Simulation summary

Task: estimate the r2SCAN result for orthorhombic Cd2Na2F7 [No. 65].
Answer: net magnetization 0.09 Bohr magnetons per atom